DFT results

VTiO4 (Cmmm), neutral O vacancy (next to 1 Ti and 2 V), supercell of 24 atoms by DFT (PBE) -> mean outward relaxation of the nearest neighbours around the defect 0.341 angstrom, largest displacement of a host atom 0.409 angstrom
TlI (thallium iodide) (I4/mmm), neutral I vacancy, biaxially strained by +1% in the (001) plane, cell of 32 atoms by DFT (PBE) -> mean outward relaxation of the nearest neighbours around the defect 0.111 angstrom, largest displacement of a host atom 0.121 angstrom
Cu5Mg3 (C222), neutral Mg vacancy (next to 8 Cu and 4 Mg), supercell of 32 atoms by DFT (PBEsol) -> mean outward relaxation of the nearest neighbours around the defect -0.063 angstrom, largest displacement of a host atom 0.371 angstrom
GeSi2 (Cm), neutral Ge-on-Si antisite (site 2 of 8), supercell of 24 atoms by DFT (PBEsol) -> mean outward relaxation of the nearest neighbours around the defect 0.033 angstrom, largest displacement of a host atom 0.039 angstrom
Bi4S3Te3 (P-1), neutral S vacancy (6-fold site), 30-atom cell by PBE+D3(BJ) -> mean outward relaxation of the nearest neighbours around the defect -0.050 angstrom, largest displacement of a host atom 0.090 angstrom
ordered Mg0.5Zn0.5O (P3m1), neutral Mg vacancy (site 3 of 3), supercell of 48 atoms by DFT (PBEsol) -> mean outward relaxation of the nearest neighbours around the defect 0.237 angstrom, largest displacement of a host atom 0.256 angstrom
SnGe3Si8 (P3m1), neutral Si vacancy (site 3 of 8), supercell of 36 atoms by DFT (PBEsol) -> mean outward relaxation of the nearest neighbours around the defect -0.479 angstrom, largest displacement of a host atom 1.945 angstrom
HfZrO4 (C2/m), neutral O vacancy (next to 3 Zr), 36-atom cell by DFT (PBEsol) -> mean outward relaxation of the nearest neighbours around the defect -0.006 angstrom, largest displacement of a host atom 0.065 angstrom
ordered Hf0.5Zr0.5Se2 (R-3m), neutral Zr vacancy, supercell of 24 atoms by r2SCAN meta-GGA -> mean outward relaxation of the nearest neighbours around the defect 0.067 angstrom, largest displacement of a host atom 1.535 angstrom
zinc-blende indium arsenide, neutral In-on-As antisite, supercell of 32 atoms by DFT (PBE) -> mean outward relaxation of the nearest neighbours around the defect 0.124 angstrom, largest displacement of a host atom 0.124 angstrom
Rh2CdSn (Fm-3m), neutral Cd vacancy, 32-atom cell by DFT (PBEsol) -> mean outward relaxation of the nearest neighbours around the defect -0.005 angstrom, largest displacement of a host atom 0.072 angstrom
In3Sc4N7 (Cm), neutral N vacancy (site 7 of 7), supercell of 42 atoms by DFT (PBEsol) -> mean outward relaxation of the nearest neighbours around the defect 0.055 angstrom, largest displacement of a host atom 0.124 angstrom